Relaxed structures from a DFT study of Si2H6 adsorbed on Ir(111) precovered with 2.5 Me-amd per nm²

They can include metastable forms and reference structures, such as a clean host or a free molecule. Learned potentials proposed many of the starting structures, and made any amorphous part.

A slab (C16H42Ir150N8Si2), relaxed in rev-vdW-DF2 with the first 100 atoms held:
218
Lattice="13.643 0 0 -6.8215 11.8152 0 0 0 32.5" pbc="T T F"
Ir 1.364 0.788 6
Ir 4.093 0.788 6
Ir 6.821 0.788 6
Ir 9.55 0.788 6
Ir 12.279 0.788 6
Ir 0 3.151 6
Ir 2.729 3.151 6
Ir 5.457 3.151 6
Ir 8.186 3.151 6
Ir 10.914 3.151 6
Ir -1.364 5.514 6
Ir 1.364 5.514 6
Ir 4.093 5.514 6
Ir 6.822 5.514 6
Ir 9.55 5.514 6
Ir -2.729 7.877 6
Ir 0 7.877 6
Ir 2.729 7.877 6
Ir 5.457 7.877 6
Ir 8.186 7.877 6
Ir -4.093 10.24 6
Ir -1.364 10.24 6
Ir 1.364 10.24 6
Ir 4.093 10.24 6
Ir 6.822 10.24 6
Ir 0 0 8.228
Ir 2.729 0 8.228
Ir 5.457 0 8.228
Ir 8.186 0 8.228
Ir 10.914 0 8.228
Ir -1.364 2.363 8.228
Ir 1.364 2.363 8.228
Ir 4.093 2.363 8.228
Ir 6.822 2.363 8.228
Ir 9.55 2.363 8.228
Ir -2.729 4.726 8.228
Ir 0 4.726 8.228
Ir 2.729 4.726 8.228
Ir 5.457 4.726 8.228
Ir 8.186 4.726 8.228
Ir -4.093 7.089 8.228
Ir -1.364 7.089 8.228
Ir 1.364 7.089 8.228
Ir 4.093 7.089 8.228
Ir 6.821 7.089 8.228
Ir -5.457 9.452 8.228
Ir -2.729 9.452 8.228
Ir 0 9.452 8.228
Ir 2.729 9.452 8.228
Ir 5.457 9.452 8.228
Ir 0 1.575 10.456
Ir 2.729 1.575 10.456
Ir 5.457 1.575 10.456
Ir 8.186 1.575 10.456
Ir 10.914 1.575 10.456
Ir -1.364 3.938 10.456
Ir 1.364 3.938 10.456
Ir 4.093 3.938 10.456
Ir 6.822 3.938 10.456
Ir 9.55 3.938 10.456
Ir -2.729 6.301 10.456
Ir 0 6.301 10.456
Ir 2.729 6.301 10.456
Ir 5.457 6.301 10.456
Ir 8.186 6.301 10.456
Ir -4.093 8.665 10.456
Ir -1.364 8.665 10.456
Ir 1.364 8.665 10.456
Ir 4.093 8.665 10.456
Ir 6.821 8.665 10.456
Ir -5.457 11.027 10.456
Ir -2.729 11.027 10.456
Ir 0 11.027 10.456
Ir 2.729 11.027 10.456
Ir 5.457 11.027 10.456
Ir 1.364 0.788 12.684
Ir 4.093 0.788 12.684
Ir 6.821 0.788 12.684
Ir 9.55 0.788 12.684
Ir 12.279 0.788 12.684
Ir 0 3.151 12.684
Ir 2.729 3.151 12.684
Ir 5.457 3.151 12.684
Ir 8.186 3.151 12.684
Ir 10.914 3.151 12.684
Ir -1.364 5.514 12.684
Ir 1.364 5.514 12.684
Ir 4.093 5.514 12.684
Ir 6.822 5.514 12.684
Ir 9.55 5.514 12.684
Ir -2.729 7.877 12.684
Ir 0 7.877 12.684
Ir 2.729 7.877 12.684
Ir 5.457 7.877 12.684
Ir 8.186 7.877 12.684
Ir -4.093 10.24 12.684
Ir -1.364 10.24 12.684
Ir 1.364 10.24 12.684
Ir 4.093 10.24 12.684
Ir 6.822 10.24 12.684
Ir 5.456 0.018 14.909
Ir 8.189 0.001 14.884
Ir 10.917 0 14.882
Ir -1.363 2.362 14.882
Ir 1.367 2.361 14.885
Ir 4.094 2.359 14.911
Ir 6.808 2.353 14.915
Ir 9.549 2.388 14.921
Ir 0.003 4.75 14.917
Ir 2.74 4.715 14.92
Ir 5.444 4.714 14.912
Ir 8.184 4.729 14.909
Ir 10.898 4.721 14.917
Ir -1.35 7.081 14.916
Ir 1.362 7.086 14.908
Ir 4.092 7.09 14.879
Ir 6.84 7.078 14.913
Ir 9.533 7.098 14.948
Ir -5.453 9.447 14.924
Ir -2.74 9.44 14.908
Ir 0.018 9.444 14.91
Ir 2.715 9.439 14.919
Ir 5.459 9.452 14.886
Ir -6.805 11.801 14.92
Ir -4.104 11.803 14.911
Ir 6.82 3.931 17.043
Ir 2.759 6.298 17.049
Ir -0.012 1.59 17.067
Ir 2.694 1.569 17.059
Ir 8.197 1.56 17.068
Ir 10.925 1.558 17.067
Ir -1.353 3.914 17.062
Ir 1.353 3.916 17.07
Ir -2.709 6.305 17.051
Ir 5.435 6.314 17.058
Ir -1.366 8.693 17.05
Ir 4.108 8.66 17.076
Ir 6.77 8.663 17.063
Ir -2.7 11.047 17.051
Ir 0.014 11.032 17.057
Ir 2.741 11.047 17.067
Ir 5.437 11.02 17.073
Ir 5.468 1.58 17.203
Ir 4.093 3.934 17.196
Ir 9.553 3.942 17.192
Ir -0.004 6.303 17.193
Ir 8.175 6.295 17.19
Ir -4.071 8.693 17.188
Ir 1.359 8.664 17.199
Ir -5.451 11.022 17.192
N 4.165 3.756 19.25
N 9.393 4.105 19.246
N 8.079 6.04 19.234
N 0.084 6.46 19.247
N 1.304 8.459 19.249
N -3.998 8.916 19.237
N -5.273 10.876 19.247
N 5.356 1.739 19.255
H -1.392 4.995 19.435
H -3.097 7.042 19.435
H 6.794 0.239 19.454
H 0.087 0.531 19.493
H 10.909 2.697 19.516
H 3.438 5.705 19.456
H 7.192 7.922 19.465
H 2.045 10.401 19.458
C 4.655 2.686 19.889
C 8.576 4.968 19.862
C 0.791 7.399 19.887
C -4.494 9.986 19.871
C 0.963 0.141 20.033
C 10.013 3.053 20.046
C 3.47 4.77 20.038
C -0.585 5.431 20.041
C 7.237 6.96 19.996
C -3.159 7.99 19.991
C 1.991 9.472 20.045
H 11.115 0.074 20.09
C 5.988 0.689 20.051
H 6.197 6.587 20.075
H -2.125 8.373 20.098
H 1.667 0.988 20.158
H 9.338 2.182 20.162
H 2.423 4.473 20.242
H 0.101 4.604 20.306
H 3.032 9.171 20.271
H -1.546 11.693 20.298
H 6.435 1.085 20.979
H 10.317 3.422 21.039
H 3.984 4.98 20.991
H -1.033 5.844 20.962
H 7.639 7.145 21.007
H -3.577 7.771 20.989
H 1.458 9.692 20.985
H -6.187 11.602 21.024
C 8.17 4.701 21.298
C -4.132 10.209 21.326
C 4.377 2.534 21.371
C 1.043 7.25 21.373
H -0.371 2.456 21.464
H 8.195 3.628 21.514
H 7.148 5.056 21.476
H -3.118 9.846 21.53
H 3.375 2.909 21.613
H 2.042 7.623 21.631
H -4.162 11.274 21.58
Si 4.475 11.726 21.564
H 4.421 1.483 21.674
H 0.987 6.201 21.68
H 5.213 10.452 21.835
H 5.101 3.093 21.988
H 8.832 5.207 22.021
H 0.312 7.818 21.973
H -4.821 9.681 22.006
H 3.136 11.626 22.23
Si 12.486 1.717 22.498
H 11.561 2.693 23.155
H -0.201 1.234 23.544

A slab (C16H42Ir150N8Si2), relaxed in rev-vdW-DF2 with the first 100 atoms held:
218
Lattice="13.643 0 0 -6.8215 11.8152 0 0 0 32.5" pbc="T T F"
Ir 1.364 0.788 6
Ir 4.093 0.788 6
Ir 6.821 0.788 6
Ir 9.55 0.788 6
Ir 12.279 0.788 6
Ir 0 3.151 6
Ir 2.729 3.151 6
Ir 5.457 3.151 6
Ir 8.186 3.151 6
Ir 10.914 3.151 6
Ir -1.364 5.514 6
Ir 1.364 5.514 6
Ir 4.093 5.514 6
Ir 6.822 5.514 6
Ir 9.55 5.514 6
Ir -2.729 7.877 6
Ir 0 7.877 6
Ir 2.729 7.877 6
Ir 5.457 7.877 6
Ir 8.186 7.877 6
Ir -4.093 10.24 6
Ir -1.364 10.24 6
Ir 1.364 10.24 6
Ir 4.093 10.24 6
Ir 6.822 10.24 6
Ir 0 0 8.228
Ir 2.729 0 8.228
Ir 5.457 0 8.228
Ir 8.186 0 8.228
Ir 10.914 0 8.228
Ir -1.364 2.363 8.228
Ir 1.364 2.363 8.228
Ir 4.093 2.363 8.228
Ir 6.822 2.363 8.228
Ir 9.55 2.363 8.228
Ir -2.729 4.726 8.228
Ir 0 4.726 8.228
Ir 2.729 4.726 8.228
Ir 5.457 4.726 8.228
Ir 8.186 4.726 8.228
Ir -4.093 7.089 8.228
Ir -1.364 7.089 8.228
Ir 1.364 7.089 8.228
Ir 4.093 7.089 8.228
Ir 6.821 7.089 8.228
Ir -5.457 9.452 8.228
Ir -2.729 9.452 8.228
Ir 0 9.452 8.228
Ir 2.729 9.452 8.228
Ir 5.457 9.452 8.228
Ir 0 1.575 10.456
Ir 2.729 1.575 10.456
Ir 5.457 1.575 10.456
Ir 8.186 1.575 10.456
Ir 10.914 1.575 10.456
Ir -1.364 3.938 10.456
Ir 1.364 3.938 10.456
Ir 4.093 3.938 10.456
Ir 6.822 3.938 10.456
Ir 9.55 3.938 10.456
Ir -2.729 6.301 10.456
Ir 0 6.301 10.456
Ir 2.729 6.301 10.456
Ir 5.457 6.301 10.456
Ir 8.186 6.301 10.456
Ir -4.093 8.665 10.456
Ir -1.364 8.665 10.456
Ir 1.364 8.665 10.456
Ir 4.093 8.665 10.456
Ir 6.821 8.665 10.456
Ir -5.457 11.027 10.456
Ir -2.729 11.027 10.456
Ir 0 11.027 10.456
Ir 2.729 11.027 10.456
Ir 5.457 11.027 10.456
Ir 1.364 0.788 12.684
Ir 4.093 0.788 12.684
Ir 6.821 0.788 12.684
Ir 9.55 0.788 12.684
Ir 12.279 0.788 12.684
Ir 0 3.151 12.684
Ir 2.729 3.151 12.684
Ir 5.457 3.151 12.684
Ir 8.186 3.151 12.684
Ir 10.914 3.151 12.684
Ir -1.364 5.514 12.684
Ir 1.364 5.514 12.684
Ir 4.093 5.514 12.684
Ir 6.822 5.514 12.684
Ir 9.55 5.514 12.684
Ir -2.729 7.877 12.684
Ir 0 7.877 12.684
Ir 2.729 7.877 12.684
Ir 5.457 7.877 12.684
Ir 8.186 7.877 12.684
Ir -4.093 10.24 12.684
Ir -1.364 10.24 12.684
Ir 1.364 10.24 12.684
Ir 4.093 10.24 12.684
Ir 6.822 10.24 12.684
Ir 5.456 0.018 14.909
Ir 8.189 0.001 14.884
Ir 10.917 0 14.882
Ir -1.363 2.362 14.881
Ir 1.367 2.361 14.885
Ir 4.094 2.359 14.911
Ir 6.808 2.353 14.915
Ir 9.549 2.388 14.921
Ir 0.003 4.75 14.917
Ir 2.74 4.715 14.92
Ir 5.444 4.714 14.912
Ir 8.184 4.729 14.909
Ir 10.898 4.721 14.917
Ir -1.35 7.081 14.916
Ir 1.362 7.086 14.908
Ir 4.092 7.09 14.879
Ir 6.84 7.078 14.913
Ir 9.533 7.097 14.948
Ir -5.453 9.447 14.924
Ir -2.74 9.44 14.908
Ir 0.018 9.444 14.91
Ir 2.715 9.439 14.919
Ir 5.46 9.451 14.886
Ir -6.805 11.801 14.92
Ir -4.104 11.803 14.911
Ir 6.82 3.931 17.043
Ir 2.759 6.298 17.05
Ir -0.012 1.59 17.067
Ir 2.694 1.569 17.059
Ir 8.197 1.559 17.068
Ir 10.925 1.558 17.067
Ir -1.353 3.914 17.062
Ir 1.353 3.916 17.07
Ir -2.709 6.305 17.051
Ir 5.434 6.314 17.058
Ir -1.366 8.693 17.05
Ir 4.109 8.659 17.076
Ir 6.77 8.663 17.063
Ir -2.7 11.047 17.051
Ir 0.014 11.032 17.057
Ir 2.741 11.047 17.066
Ir 5.437 11.02 17.074
Ir 5.468 1.58 17.203
Ir 4.093 3.934 17.196
Ir 9.553 3.942 17.192
Ir -0.004 6.303 17.193
Ir 8.175 6.294 17.19
Ir -4.071 8.693 17.188
Ir 1.359 8.664 17.199
Ir -5.451 11.021 17.192
N 9.394 4.104 19.246
N 8.079 6.039 19.235
N 0.084 6.462 19.247
N 1.305 8.46 19.249
N -4.001 8.916 19.238
N -5.276 10.876 19.247
N 5.35 1.735 19.255
N 4.163 3.753 19.25
H -1.394 4.998 19.436
H -3.094 7.044 19.434
H 6.785 0.231 19.457
H 0.085 0.531 19.491
H 10.909 2.694 19.516
H 3.441 5.703 19.458
H 7.187 7.918 19.465
H 2.05 10.401 19.457
C 4.649 2.682 19.889
C 8.576 4.966 19.862
C 0.792 7.401 19.887
C -4.499 9.985 19.872
C 0.959 0.14 20.033
C 10.011 3.05 20.045
C 3.471 4.769 20.039
C -0.586 5.434 20.042
C 7.238 6.957 19.998
C -3.162 7.99 19.993
C 1.993 9.473 20.045
H 11.124 0.071 20.094
C 5.975 0.68 20.051
H 6.199 6.581 20.081
H -2.129 8.376 20.106
H 1.663 0.986 20.162
H 9.336 2.178 20.158
H 2.423 4.474 20.245
H 0.099 4.606 20.307
H 3.034 9.17 20.272
H -1.561 11.684 20.291
H 6.417 1.072 20.982
H 10.314 3.417 21.039
H 3.987 4.976 20.992
H -1.033 5.847 20.962
H 7.643 7.145 21.007
H -3.584 7.767 20.988
H 1.46 9.694 20.985
H -6.195 11.6 21.022
C 8.17 4.699 21.298
C -4.144 10.203 21.329
H -0.367 2.464 21.446
C 4.366 2.526 21.37
C 1.043 7.253 21.373
H 8.194 3.625 21.513
H 7.149 5.055 21.476
H -3.131 9.839 21.537
H 3.365 2.906 21.609
H 2.042 7.624 21.631
H -4.176 11.267 21.587
Si 4.476 11.738 21.57
H 4.404 1.474 21.669
H 0.985 6.204 21.68
H 5.205 10.463 21.858
H 5.091 3.079 21.991
H 8.833 5.204 22.021
H 0.313 7.821 21.973
H -4.837 9.672 22.004
H 3.134 11.654 22.231
Si 12.498 1.73 22.49
H 11.582 2.71 23.153
H -0.18 1.248 23.528

A slab (C16H42Ir150N8Si2), relaxed in rev-vdW-DF2 with the first 100 atoms held:
218
Lattice="13.643 0 0 -6.8215 11.8152 0 0 0 32.5" pbc="T T F"
Ir 1.364 0.788 6
Ir 4.093 0.788 6
Ir 6.821 0.788 6
Ir 9.55 0.788 6
Ir 12.279 0.788 6
Ir 0 3.151 6
Ir 2.729 3.151 6
Ir 5.457 3.151 6
Ir 8.186 3.151 6
Ir 10.914 3.151 6
Ir -1.364 5.514 6
Ir 1.364 5.514 6
Ir 4.093 5.514 6
Ir 6.822 5.514 6
Ir 9.55 5.514 6
Ir -2.729 7.877 6
Ir 0 7.877 6
Ir 2.729 7.877 6
Ir 5.457 7.877 6
Ir 8.186 7.877 6
Ir -4.093 10.24 6
Ir -1.364 10.24 6
Ir 1.364 10.24 6
Ir 4.093 10.24 6
Ir 6.822 10.24 6
Ir 0 0 8.228
Ir 2.729 0 8.228
Ir 5.457 0 8.228
Ir 8.186 0 8.228
Ir 10.914 0 8.228
Ir -1.364 2.363 8.228
Ir 1.364 2.363 8.228
Ir 4.093 2.363 8.228
Ir 6.822 2.363 8.228
Ir 9.55 2.363 8.228
Ir -2.729 4.726 8.228
Ir 0 4.726 8.228
Ir 2.729 4.726 8.228
Ir 5.457 4.726 8.228
Ir 8.186 4.726 8.228
Ir -4.093 7.089 8.228
Ir -1.364 7.089 8.228
Ir 1.364 7.089 8.228
Ir 4.093 7.089 8.228
Ir 6.821 7.089 8.228
Ir -5.457 9.452 8.228
Ir -2.729 9.452 8.228
Ir 0 9.452 8.228
Ir 2.729 9.452 8.228
Ir 5.457 9.452 8.228
Ir 0 1.575 10.456
Ir 2.729 1.575 10.456
Ir 5.457 1.575 10.456
Ir 8.186 1.575 10.456
Ir 10.914 1.575 10.456
Ir -1.364 3.938 10.456
Ir 1.364 3.938 10.456
Ir 4.093 3.938 10.456
Ir 6.822 3.938 10.456
Ir 9.55 3.938 10.456
Ir -2.729 6.301 10.456
Ir 0 6.301 10.456
Ir 2.729 6.301 10.456
Ir 5.457 6.301 10.456
Ir 8.186 6.301 10.456
Ir -4.093 8.665 10.456
Ir -1.364 8.665 10.456
Ir 1.364 8.665 10.456
Ir 4.093 8.665 10.456
Ir 6.821 8.665 10.456
Ir -5.457 11.027 10.456
Ir -2.729 11.027 10.456
Ir 0 11.027 10.456
Ir 2.729 11.027 10.456
Ir 5.457 11.027 10.456
Ir 1.364 0.788 12.684
Ir 4.093 0.788 12.684
Ir 6.821 0.788 12.684
Ir 9.55 0.788 12.684
Ir 12.279 0.788 12.684
Ir 0 3.151 12.684
Ir 2.729 3.151 12.684
Ir 5.457 3.151 12.684
Ir 8.186 3.151 12.684
Ir 10.914 3.151 12.684
Ir -1.364 5.514 12.684
Ir 1.364 5.514 12.684
Ir 4.093 5.514 12.684
Ir 6.822 5.514 12.684
Ir 9.55 5.514 12.684
Ir -2.729 7.877 12.684
Ir 0 7.877 12.684
Ir 2.729 7.877 12.684
Ir 5.457 7.877 12.684
Ir 8.186 7.877 12.684
Ir -4.093 10.24 12.684
Ir -1.364 10.24 12.684
Ir 1.364 10.24 12.684
Ir 4.093 10.24 12.684
Ir 6.822 10.24 12.684
Ir 5.457 0.018 14.909
Ir 8.189 0.001 14.884
Ir 10.917 0 14.882
Ir -1.363 2.362 14.881
Ir 1.367 2.361 14.885
Ir 4.094 2.36 14.911
Ir 6.809 2.353 14.915
Ir 9.549 2.388 14.921
Ir 0.003 4.749 14.917
Ir 2.74 4.715 14.919
Ir 5.444 4.714 14.912
Ir 8.184 4.729 14.909
Ir 10.898 4.721 14.917
Ir -1.35 7.082 14.915
Ir 1.362 7.086 14.908
Ir 4.092 7.09 14.879
Ir 6.841 7.078 14.913
Ir 9.533 7.098 14.948
Ir -5.452 9.447 14.924
Ir -2.739 9.44 14.909
Ir 0.018 9.444 14.91
Ir 2.715 9.439 14.92
Ir 5.46 9.452 14.886
Ir -6.804 11.801 14.92
Ir -4.103 11.803 14.911
Ir 6.821 3.931 17.043
Ir 2.759 6.298 17.049
Ir -0.012 1.589 17.067
Ir 2.695 1.569 17.058
Ir 8.198 1.56 17.067
Ir 10.926 1.558 17.067
Ir -1.353 3.914 17.061
Ir 1.353 3.916 17.07
Ir -2.709 6.305 17.051
Ir 5.435 6.314 17.058
Ir -1.366 8.693 17.05
Ir 4.109 8.659 17.076
Ir 6.77 8.663 17.063
Ir -2.699 11.047 17.051
Ir 0.014 11.032 17.057
Ir 2.741 11.046 17.067
Ir 5.438 11.02 17.074
Ir 5.469 1.58 17.203
Ir 4.094 3.934 17.196
Ir 9.554 3.942 17.192
Ir -0.005 6.303 17.193
Ir 8.175 6.294 17.19
Ir -4.07 8.693 17.188
Ir 1.359 8.663 17.2
Ir -5.45 11.022 17.193
N 4.165 3.756 19.25
N 9.395 4.104 19.246
N 8.08 6.039 19.235
N 0.084 6.457 19.246
N -3.995 8.918 19.238
N -5.259 10.885 19.247
N 5.365 1.745 19.256
N 1.306 8.454 19.25
H 6.809 0.248 19.446
H -1.4 5.001 19.438
H -3.106 7.038 19.436
H 0.114 0.55 19.504
H 10.911 2.696 19.516
H 3.418 5.697 19.451
H 7.197 7.922 19.466
H 2.045 10.397 19.462
C 4.666 2.693 19.891
C 8.577 4.967 19.863
C 0.795 7.394 19.886
C -4.479 9.995 19.87
C 1.001 0.165 20.029
C 10.014 3.052 20.045
C 3.463 4.766 20.037
C -0.584 5.428 20.04
C 7.24 6.96 19.998
C -3.16 7.987 19.991
C 1.995 9.466 20.047
H 11.105 0.084 20.091
C 6.014 0.705 20.053
H 1.711 1.01 20.122
H 6.2 6.589 20.077
H -2.122 8.364 20.094
H 9.34 2.179 20.16
H 2.42 4.458 20.247
H 0.098 4.594 20.294
H 3.038 9.165 20.266
H -1.513 11.713 20.328
H 6.481 1.115 20.966
H 10.318 3.42 21.039
H 3.978 4.986 20.987
H -1.022 5.837 20.966
H 7.644 7.145 21.008
H -3.577 7.774 20.991
H 1.467 9.681 20.99
H -6.127 11.644 21.034
C 8.173 4.699 21.298
C -4.101 10.228 21.319
C 4.404 2.552 21.377
C 1.053 7.239 21.371
H -0.349 2.441 21.507
H 8.189 3.623 21.509
H 7.156 5.062 21.482
H -3.1 9.833 21.525
H 3.393 2.901 21.621
H 2.051 7.615 21.628
H -4.092 11.298 21.553
Si 4.522 11.688 21.55
H 4.484 1.508 21.697
H 1.004 6.187 21.672
H 5.317 10.436 21.747
H 5.115 3.144 21.979
H 8.843 5.194 22.021
H 0.321 7.798 21.978
H -4.806 9.737 22.011
H 3.212 11.511 22.257
Si 12.486 1.691 22.517
H 11.529 2.656 23.145
H -0.228 1.219 23.592

A slab (C16H42Ir150N8Si2), relaxed in rev-vdW-DF2 with the first 100 atoms held:
218
Lattice="13.643 0 0 -6.8215 11.8152 0 0 0 32.5" pbc="T T F"
Ir 1.364 0.788 6
Ir 4.093 0.788 6
Ir 6.821 0.788 6
Ir 9.55 0.788 6
Ir 12.279 0.788 6
Ir 0 3.151 6
Ir 2.729 3.151 6
Ir 5.457 3.151 6
Ir 8.186 3.151 6
Ir 10.914 3.151 6
Ir -1.364 5.514 6
Ir 1.364 5.514 6
Ir 4.093 5.514 6
Ir 6.822 5.514 6
Ir 9.55 5.514 6
Ir -2.729 7.877 6
Ir 0 7.877 6
Ir 2.729 7.877 6
Ir 5.457 7.877 6
Ir 8.186 7.877 6
Ir -4.093 10.24 6
Ir -1.364 10.24 6
Ir 1.364 10.24 6
Ir 4.093 10.24 6
Ir 6.822 10.24 6
Ir 0 0 8.228
Ir 2.729 0 8.228
Ir 5.457 0 8.228
Ir 8.186 0 8.228
Ir 10.914 0 8.228
Ir -1.364 2.363 8.228
Ir 1.364 2.363 8.228
Ir 4.093 2.363 8.228
Ir 6.822 2.363 8.228
Ir 9.55 2.363 8.228
Ir -2.729 4.726 8.228
Ir 0 4.726 8.228
Ir 2.729 4.726 8.228
Ir 5.457 4.726 8.228
Ir 8.186 4.726 8.228
Ir -4.093 7.089 8.228
Ir -1.364 7.089 8.228
Ir 1.364 7.089 8.228
Ir 4.093 7.089 8.228
Ir 6.821 7.089 8.228
Ir -5.457 9.452 8.228
Ir -2.729 9.452 8.228
Ir 0 9.452 8.228
Ir 2.729 9.452 8.228
Ir 5.457 9.452 8.228
Ir 0 1.575 10.456
Ir 2.729 1.575 10.456
Ir 5.457 1.575 10.456
Ir 8.186 1.575 10.456
Ir 10.914 1.575 10.456
Ir -1.364 3.938 10.456
Ir 1.364 3.938 10.456
Ir 4.093 3.938 10.456
Ir 6.822 3.938 10.456
Ir 9.55 3.938 10.456
Ir -2.729 6.301 10.456
Ir 0 6.301 10.456
Ir 2.729 6.301 10.456
Ir 5.457 6.301 10.456
Ir 8.186 6.301 10.456
Ir -4.093 8.665 10.456
Ir -1.364 8.665 10.456
Ir 1.364 8.665 10.456
Ir 4.093 8.665 10.456
Ir 6.821 8.665 10.456
Ir -5.457 11.027 10.456
Ir -2.729 11.027 10.456
Ir 0 11.027 10.456
Ir 2.729 11.027 10.456
Ir 5.457 11.027 10.456
Ir 1.364 0.788 12.684
Ir 4.093 0.788 12.684
Ir 6.821 0.788 12.684
Ir 9.55 0.788 12.684
Ir 12.279 0.788 12.684
Ir 0 3.151 12.684
Ir 2.729 3.151 12.684
Ir 5.457 3.151 12.684
Ir 8.186 3.151 12.684
Ir 10.914 3.151 12.684
Ir -1.364 5.514 12.684
Ir 1.364 5.514 12.684
Ir 4.093 5.514 12.684
Ir 6.822 5.514 12.684
Ir 9.55 5.514 12.684
Ir -2.729 7.877 12.684
Ir 0 7.877 12.684
Ir 2.729 7.877 12.684
Ir 5.457 7.877 12.684
Ir 8.186 7.877 12.684
Ir -4.093 10.24 12.684
Ir -1.364 10.24 12.684
Ir 1.364 10.24 12.684
Ir 4.093 10.24 12.684
Ir 6.822 10.24 12.684
Ir 5.456 0.019 14.908
Ir 8.189 0.001 14.883
Ir 10.917 -0.001 14.882
Ir -1.363 2.361 14.881
Ir 1.367 2.361 14.885
Ir 4.094 2.361 14.91
Ir 6.809 2.354 14.915
Ir 9.549 2.388 14.919
Ir 0.004 4.749 14.915
Ir 2.74 4.715 14.919
Ir 5.444 4.715 14.913
Ir 8.185 4.729 14.909
Ir 10.898 4.721 14.917
Ir -1.351 7.082 14.915
Ir 1.362 7.085 14.908
Ir 4.092 7.09 14.88
Ir 6.841 7.078 14.915
Ir 9.533 7.098 14.948
Ir -5.453 9.447 14.926
Ir -2.741 9.441 14.908
Ir 0.016 9.444 14.908
Ir 2.714 9.438 14.921
Ir 5.459 9.451 14.887
Ir -6.805 11.8 14.921
Ir -4.104 11.803 14.911
Ir 6.822 3.931 17.042
Ir -1.369 8.693 17.049
Ir -0.012 1.59 17.066
Ir 2.696 1.571 17.058
Ir 8.198 1.56 17.066
Ir 10.925 1.557 17.065
Ir -1.352 3.914 17.059
Ir 1.354 3.916 17.069
Ir -2.709 6.306 17.051
Ir 2.758 6.3 17.05
Ir 5.436 6.316 17.059
Ir 4.106 8.66 17.08
Ir 6.77 8.663 17.067
Ir -2.699 11.048 17.051
Ir 0.011 11.034 17.054
Ir 2.74 11.045 17.066
Ir 5.438 11.02 17.077
Ir 5.468 1.582 17.203
Ir 4.094 3.937 17.196
Ir 9.557 3.938 17.192
Ir -0.006 6.301 17.192
Ir 8.178 6.291 17.191
Ir -4.073 8.695 17.19
Ir 1.355 8.664 17.195
Ir -5.452 11.025 17.198
N 9.414 4.091 19.247
N 8.094 6.023 19.234
N 0.083 6.447 19.244
N 1.25 8.476 19.244
N -3.994 8.931 19.238
N 5.372 1.755 19.255
N 4.177 3.769 19.25
N -5.245 10.907 19.255
H 6.829 0.273 19.445
H -1.368 4.958 19.43
H 3.448 5.719 19.448
H 1.886 10.455 19.449
H 0.145 0.588 19.518
H 10.93 2.678 19.506
H -3.124 7.044 19.459
H 7.215 7.907 19.476
C 4.681 2.708 19.891
C 8.597 4.953 19.863
C 0.76 7.408 19.885
C -4.447 10.024 19.866
C 1.039 0.205 20.033
C 10.044 3.043 20.047
C 3.497 4.793 20.041
C -0.569 5.407 20.039
C 7.258 6.941 20.001
C -3.149 8.008 19.99
C 1.868 9.529 20.042
H 4.526 11.66 19.975
C 6.03 0.722 20.052
H 1.758 1.045 20.095
H 6.216 6.572 20.08
H -2.103 8.372 20.053
H 9.369 2.176 20.185
H 2.457 4.495 20.274
H 0.13 4.591 20.306
H 2.916 9.278 20.286
H -1.49 11.723 20.325
H 6.492 1.135 20.966
H 10.372 3.416 21.032
H 4.033 5.018 20.978
H -1.027 5.814 20.956
H 7.661 7.12 21.012
H -3.539 7.83 21.008
H 1.31 9.729 20.973
H -6.074 11.707 21.048
C 8.194 4.692 21.3
C -3.99 10.281 21.288
C 4.435 2.572 21.38
C 1.003 7.275 21.375
H -2.939 9.985 21.401
H 8.247 3.622 21.53
H 7.163 5.023 21.472
H -4.067 11.342 21.544
Si 4.437 11.553 21.463
H 3.441 2.956 21.641
H 1.982 7.692 21.642
H 4.678 8.335 21.568
H 4.482 1.524 21.693
H 0.991 6.225 21.682
H 3.009 11.672 21.899
H 5.176 3.134 21.974
H 8.84 5.225 22.019
H 0.24 7.809 21.966
H 6.779 9.433 22.016
H -4.579 9.71 22.023
H 12.018 0.858 22.105
Si 5.305 9.514 22.24
H 5.068 9.378 23.713
